DFT results

compound, space group, case, method, remark, calculated band gap of the perfect crystal [eV]
GaN, P63mc, "I1 stacking fault on (0001), repeated every 49 Å", HSE06 on r2SCAN geometries, -, 3.214
ZnS, F-43m, "four-layer hexagonal inclusion on (111), both interfaces combined, period 50 Å", HSE06 on r2SCAN geometries, not checked against measurements, 3.376